* amorphous SiO₂ with 4.1 OH/nm², reaction O-H* + TiBr4 → O-TiBr3* + HBr at a full inhibitor layer of (dimethylamino)trimethylsilane (bound by SiMe3(NMe2) + H* → SiC3H9* + C2H7N; 2.8 per nm²), less one molecule per cell,, 1.45 nm² slab cell, gas phase at 10 Pa: transition-state theory on r2SCAN+rVV10 (remark: not checked against measurements; one patch of a glass that a learned potential made; the slab has a lower form; with estimated vibrations) log10 of net reaction events per site per second at 250 °C, disregarding competing reactions -2.9, log10 of net reaction events per site per second at 400 °C, disregarding competing reactions -2.3, log10 of net reaction events per site per second at 550 °C, disregarding competing reactions -1.9
* W(110), with half a layer of O in threefold hollows (2×1), reaction [C6H5N]H* + Ru(EtCp)2 → [C6H5N]Ru(EtCp)* + EtCpH (Ru(EtCp)2 = bis(ethylcyclopentadienyl)ruthenium) at a full inhibitor layer of aniline (bound by aniline → C6H6N* + ½ H2; 3.5 per nm²), 1.70 nm² cell, gas at 10 Pa: transition-state theory on rev-vdW-DF2//r2SCAN+rVV10 (remark: not checked against measurements; from a constrained structure, not a true saddle; the final products' energy is unknown; with estimated vibrations) log10 of net reaction events per site per second at 150 °C, disregarding competing reactions -62.7, log10 of net reaction events per site per second at 250 °C, disregarding competing reactions -50.9, log10 of net reaction events per site per second at 350 °C, disregarding competing reactions -42.8